Computed values

Al adatom (single, isolated) on monolayer h-BN by r2SCAN+rVV10 => adatom–N bond length (shortest) at the most stable site 2.69 angstrom, adsorption height at the most stable site, measured from the clean surface's topmost atom 2.77 angstrom, Bader charge at the most stable site 0.11 e, Hirshfeld spin moment (absolute value) of the adsorbed atom at its global-minimum adsorption site 0.75 μB